Simulation summary

[r2SCAN+rVV10] clean Si(001)-2×1, with its top two layers of Ge, neutral Al atom on Si's site, 2.36 nm² cell (remark: includes a rearrangement of the surface): mean length of the Al atom's bonds to the host (in the third atomic layer (under a dimer row)) = 2.69 Å
[RPBE//r2SCAN+rVV10] rearranged form of α-cristobalite SiO2(101) with NH2, after replacing 3.7 NH2 per nm² by Cl, reaction NH2(surface) + HCl(g) → Cl(surface) + NH3(g), 1.63 nm² cell (remark: not checked against measurements; the surface is metastable, as it has a lower form): mean energy change of the reaction on going from zero to this coverage = -0.33 eV, mean reaction energy between 2.5 nm⁻² and this coverage = -0.28 eV
[LAK on r2SCAN geometries] a-In–Ga–Zn–O with cation ratio In:Ga:Zn = 3:1:2, O atom (bonded to 2 In and 1 Ga; 3.83 Å from the defect) at an O vacancy holding two H (charge 0; as two H on metals; the missing O was bonded to 1 In, 1 Ga and 2 Zn; nearest metals Zn at 1.9 Å, Ga at 1.9 Å, Zn at 2.2 Å, In at 2.8 Å and Ga at 3.4 Å) (remark: such values missed their lab check; a learned potential made the glass): C_Q (e²qQ/h) of ¹⁷O = 5.23 MHz
[scalar-relativistic ωB97M-V] Cl + Ar system (two neutral atoms in free space), lowest electronic state found, classical scattering by the repulsive part of the potential, by centre-of-mass energy (remark: not checked against measurements): MTCS at 100 eV = 3.45 Å², MTCS at 300 eV = 1.99 Å², MTCS at 1000 eV = 0.861 Å², MTCS at 3000 eV = 0.370 Å²
[RPBE//rev-vdW-DF2] reaction AlI* → Al* + I* on Al-terminated γ-TiAl(110) (remark: this method puts whole depositions too far uphill): reaction energy relative to isolated adsorbed species, without coadsorbate interactions = 0.85 eV
[r2SCAN-D4//ωB97X-D3(BJ)] gas-phase DEA reaction BF₂(NH₃) + e⁻ → BF(NH₃) + F⁻ (remark: not checked against measurements; a ligand is only loosely held, with no true bond): 0 K thermochemical threshold energy = 2.69 eV
[transition-state theory on r2SCAN+rVV10] clean Si(001)-(2×1) surface, ε_xx = ε_yy = +3.0%, reaction SiHCl3(g) → SiHCl2* + Cl* (dissociative adsorption; the two halves go to the two atoms of one dimer) at whichever two nearby dimer atoms give the lowest path (bare Si and bare Si), 2.51 nm² cell (remark: this method missed its lab check on barriers; a barrierless path may exist): log₁₀ of the rate of crossing the barrier from the gas, per free site, in s⁻¹, at p = 1 Torr and T = 400 °C = 2.4, log₁₀ of the rate of crossing the barrier from the gas, per free site, in s⁻¹, at p = 1 Torr and T = 600 °C = 2.1, log₁₀ of the rate of crossing the barrier from the gas, per free site, in s⁻¹, at p = 1 Torr and T = 800 °C = 2.0, log₁₀ of the rate of crossing the barrier from the gas, per free site, in s⁻¹, at p = 1 Torr and T = 1000 °C = 2.0, log k (base 10, s⁻¹) referenced to the adsorbed state, T = 400 °C = 11.0, log k (base 10, s⁻¹) referenced to the adsorbed state, T = 600 °C = 11.2
[r2SCAN] zinc-blende GaAs (space group F-43m), vacancy of Ga, in its lowest form at each charge: relaxation volume ΔV_rel of the -3 charge state, Fermi energy at the valence band edge = -13.2 Å^3, ΔV_rel (q = -3, E_F = E_C) = -66.4 Å^3, linear strain dependence of the formation energy under in-plane biaxial tension on (001), defect charge -3, Fermi level pinned at the valence band edge = 69 meV/%, strain derivative of the defect formation energy under uniaxial tension along [110], charge state -3, Fermi level at the VBM = 34 meV/%